Computed values

| formula | symmetry | method | electronic density of states near the Fermi level (within about 0.4 eV) [states/eV per atom] |
|---|---|---|---|
| Nb<sub>4</sub>SbSe<sub>8</sub> | F-43m | HISS | 0.597 |